Calculated properties

## Fe6CoPdNi2 (space group P4mm)
DFT (PBEsol) results
density of states within about 0.2 eV of the Fermi level: 0.934 states/eV per atom
spin polarisation near the Fermi level: -45.85 %
largest spin moment on one atom: 2.758 μB

## Pb2HgSeTe2 (space group I4mm)
DFT-LDA results
density of states within about 0.2 eV of the Fermi level: 0.461 states/eV per atom